Calculated properties

DFT-PBEsol run on monoclinic zirconia, oxygen-site nitrogen (4-fold site), 1 in every 16 substituted finished: total spin magnetic moment of the cell = 1 Bohr magnetons, largest local spin magnetic moment μ_spin = 0.618 Bohr magnetons